We ran LDA on intermetallic Co2PtCu (P4mm) and found that its D(E) averaged from about 0.2 eV below to about 0.2 eV above EF is 0.880 states/eV per atom, its mean carrier speed at the Fermi energy is 3.459 10⁵ m/s, its spin polarization near the Fermi level is -46.02 %, its largest atomic spin magnetic moment is 1.633 Bohr magnetons, its magnetocrystalline anisotropy energy (MAE, easy axis positive) is 0.053 meV/atom and its MAE per unit volume (positive for easy-axis anisotropy) is 0.736 MJ/m³.
When Cd3GeO (Pm-3m) (fixed Ca3GeO cell) is calculated with AM05, the D(E) averaged from about 0.2 eV below to about 0.2 eV above EF is 0.411 states/eV per atom.
When intermetallic CaAu2Sn7 (I4/mmm) is calculated with LDA, the D(E) averaged from about 0.2 eV below to about 0.2 eV above EF is 0.477 states/eV per atom.
When Ta2B (tantalum boride) (I4/mcm) (+3% (001) biaxial strain) is calculated with r2SCAN, the D(E) averaged from about 0.2 eV below to about 0.2 eV above EF is 0.466 states/eV per atom, the E_strained − E_unstrained is 36.48 meV/atom and the direction-averaged in-plane stress σip (positive for tension) is 14.07 GPa.
When L12 TiPd3 (-1.2% (111) biaxial strain) is calculated with r2SCAN (remark: doubtful: the average over energy may be far from the value at the Fermi level itself, and can even change the other way), the D(E) averaged from about 0.2 eV below to about 0.2 eV above EF is 0.490 states/eV per atom and the mean carrier speed at the Fermi energy is 2.318 10⁵ m/s.
We ran r2SCAN on Pd2Te3 (palladium telluride) (R-3) and found that its D(E) averaged from about 0.2 eV below to about 0.2 eV above EF is 0.486 states/eV per atom.
When Y2CuGe6 (yttrium copper germanide) (Amm2) is calculated with LDA, the D(E) averaged from about 0.2 eV below to about 0.2 eV above EF is 0.237 states/eV per atom.
We ran optPBE-vdW on intermetallic Mg3Ni2PdGa3 (P-6) (+2% uniaxial strain parallel to [11-20]) and found that its D(E) averaged from about 0.2 eV below to about 0.2 eV above EF is 0.465 states/eV per atom and its longitudinal stress in uniaxial tension (+) or compression (−) is 0.940 GPa.
When Gd3S2F4 (I4/mmm) (-3% uniaxial strain parallel to [001]) is calculated with HSEsol, the D(E) averaged from about 0.2 eV below to about 0.2 eV above EF is 0.185 states/eV per atom, the spin polarization near the Fermi level is 59.41 %, the largest atomic spin magnetic moment is 7.019 Bohr magnetons, the E_strained − E_unstrained is 5.852 meV/atom and the longitudinal stress in uniaxial tension (+) or compression (−) is -3.971 GPa.
When intermetallic Y2TaCo2 (Immm) is calculated with r2SCAN, the D(E) averaged from about 0.2 eV below to about 0.2 eV above EF is 0.860 states/eV per atom.
When PdPtFe6 (P-6m2) is calculated with TM, the D(E) averaged from about 0.2 eV below to about 0.2 eV above EF is 0.992 states/eV per atom, the spin polarization near the Fermi level is -70.28 % and the largest atomic spin magnetic moment is 2.834 Bohr magnetons.
We ran MN15-L on Hf3SSeTe4 (P3m1) (at p = 6 GPa) and found that its D(E) averaged from about 0.2 eV below to about 0.2 eV above EF is 0.230 states/eV per atom.
When Sn2S3Te (P3m1) is calculated with PBEsol+D3(BJ), the D(E) averaged from about 0.2 eV below to about 0.2 eV above EF is 0.255 states/eV per atom.
When intermetallic U2Hf (P6/mmm) is calculated with r2SCAN, the D(E) averaged from about 0.2 eV below to about 0.2 eV above EF is 1.567 states/eV per atom and the mean carrier speed at the Fermi energy is 2.277 10⁵ m/s.
We ran PBEsol on KNdO2 (R-3m) (on the lattice of RbNdO2) and found that its D(E) averaged from about 0.2 eV below to about 0.2 eV above EF is 1.141 states/eV per atom, its mean carrier speed at the Fermi energy is 0.855 10⁵ m/s, its spin polarization near the Fermi level is 100 % and its largest atomic spin magnetic moment is 2.846 Bohr magnetons.
We ran MS-PBEl on TiCo2IrSi5 (titanium cobalt iridium silicide) (P3m1) (+1% (0001) biaxial strain) and found that its D(E) averaged from about 0.2 eV below to about 0.2 eV above EF is 0.492 states/eV per atom, its E_strained − E_unstrained is 2.187 meV/atom and its direction-averaged in-plane stress σip (positive for tension) is 2.404 GPa.
We ran r²SCAN+D3(BJ)-ATM on Ca6In2O (calcium indium oxide) (Fm-3m) (+2% biaxial (110) strain at constant perpendicular cell length) and found that its D(E) averaged from about 0.2 eV below to about 0.2 eV above EF is 0.999 states/eV per atom, its E_strained − E_unstrained is 6.072 meV/atom and its direction-averaged in-plane stress σip (positive for tension) is 1.750 GPa.
When Sc6GaSi (scandium gallium silicide) (P-6m2) is calculated with r2SCAN, the D(E) averaged from about 0.2 eV below to about 0.2 eV above EF is 1.507 states/eV per atom.
When intermetallic TaMo7 (P4/mmm) (-1.6% uniaxial strain parallel to [110]) is calculated with BLYP (remark: doubtful), the D(E) averaged from about 0.2 eV below to about 0.2 eV above EF is 0.540 states/eV per atom.
When Zr3Co2Cu (P4/mmm) (+1% biaxial strain in the (001) plane) is calculated with r2SCAN, the D(E) averaged from about 0.2 eV below to about 0.2 eV above EF is 0.887 states/eV per atom, the E_strained − E_unstrained is 1.639 meV/atom and the direction-averaged in-plane stress σip (positive for tension) is 2.087 GPa.
We ran r2SCAN on intermetallic HfMoNb (P3m1) and found that its D(E) averaged from about 0.2 eV below to about 0.2 eV above EF is 0.926 states/eV per atom, its mean carrier speed at the Fermi energy is 4.083 10⁵ m/s, its modulus of rigidity (Hill average) is 45.40 GPa, its aggregate Young's modulus Y (VRH) is 125.1 GPa, its energy relative to the P4/nmm phase is 24.17 meV/atom and its Hill-averaged Poisson ratio is 0.377.
We ran vdW-DF3-opt1 on Au4Ni (I4/mmm) and found that its D(E) averaged from about 0.2 eV below to about 0.2 eV above EF is 0.485 states/eV per atom.
We ran LDA on intermetallic PtCo3Al4 (P4/mmm) (uniaxial strain ∥ [110]: +1.5%, transverse dimensions constant) and found that its D(E) averaged from about 0.2 eV below to about 0.2 eV above EF is 0.351 states/eV per atom, its E_strained − E_unstrained is 3.019 meV/atom and its longitudinal stress in uniaxial tension (+) or compression (−) is 5.159 GPa.
When intermetallic LaZnAl2Ga (I4mm) (fixed LaZnAl2Si cell) is calculated with HSE03 (remark: doubtful), the D(E) averaged from about 0.2 eV below to about 0.2 eV above EF is 0.194 states/eV per atom.